First-principles data

## first transition state in the aqueous oxidation of the In-P bond of In(OH)2(H2O)-PH2 (a cluster model of InP) by H2O2, 6 further explicit waters, etchant at 1 mol/L, multistep oxidation; at this point: In-O forms and 2 H transfers
B3LYP-D4/C-PCM results
In(central)–P(leaving) bond length: 2.537 Å
imaginary frequency magnitude: 572 cm-1
bond-forming In–O distance: 2.631 Å
angle between the forming bond and the leaving-group bond: 173 deg